According to DFT (PBEsol), Zr3Co3ZnHg2 [Amm2] has a mean distance from Hg to its 12 nearest neighbours of 2.944 Å.

At the r2SCAN meta-GGA level, Au₃HgPt₄Zr [Fmm2, orthorhombic] shows a mean distance from Hg to its 12 nearest neighbours of 2.903 Å.

At the DFT (PBEsol) level, Hg₂AgPd₄Ta₂ [C2/m, monoclinic] shows a mean distance from Hg to its 12 nearest neighbours of 2.934 Å and a mean distance from Ag to its 12 nearest neighbours of 2.789 Å.

At the r2SCAN meta-GGA level, Hf3Cd2HgGa6 [C2/m] shows a mean distance from Hg to its 12 nearest neighbours of 2.947 Å and a mean distance from Cd to its 12 nearest neighbours of 2.939 Å.

At the DFT (PBEsol) level, Hg₃ZnAu₄Zr₈ [Immm, orthorhombic] shows a mean distance from Hg to its 12 nearest neighbours of 3.026 Å.

According to DFT (PBEsol), Ag₃Ti₃Hf₃HgMg₂ [Cmm2, orthorhombic] has a mean distance from Hg to its 12 nearest neighbours of 2.971 Å.